r²SCAN on HSE06 geometries gives substitutional technetium on the silicon site (Tc(Si)) in 4H-silicon carbide (4H polytype, charge +1, spin 1, on the quasi-cubic site of Si, about C3v symmetry, nucleus: Tc with 4 C at 1.97 to 1.99 Å, part of the defect and with the most spin) (remark: transition-metal guests' couplings missed their lab check; the orbital term is left out, and may be large) an a_iso for technetium-99 of -216 MHz and a ⁹⁹Tc dipolar hyperfine constant b (A∥ = a + 2b) of 8.48 MHz.